Computed values

crystal  symmetry  system  functional  remark  result
Al₂CdLaZn  I-4m2  -  HSE06  without LO-TO splitting  highest-frequency Γ mode without LO–TO splitting 376 cm⁻¹
CdZnS2  P-4m2  at 0.5 GPa  r²SCAN  -  atomic volume 22 Å^3/atom
In₆Sc₄TiZr  I4/mmm  -  r²SCAN  -  lowest Γ-point phonon frequency excluding acoustic modes (imaginary reported as negative) 70.18 cm⁻¹
Nb₃Pb  Cmcm  -  PET-OMat-S (machine-learned potential)  without LO-TO splitting  highest-frequency Γ mode without LO–TO splitting 215 cm⁻¹
Hg5S2Se3  R3m  on the lattice of Cd5S2Se3  r²SCAN  -  average nearest-neighbor distance 2.598 angstrom; ⟨d⟩ from the Hg site to its 4 NNs 2.613 angstrom
Cd3Hg2Zn3S8  P3m1  at 3 GPa  r2SCAN+SOC  -  atomic volume 22 Å^3/atom
CSnTi₃  Pm-3m  -  SG4  -  bulk modulus B 162 GPa
AlGe₂In  P4/mmm  -  LDA  -  atomic volume 20 Å^3/atom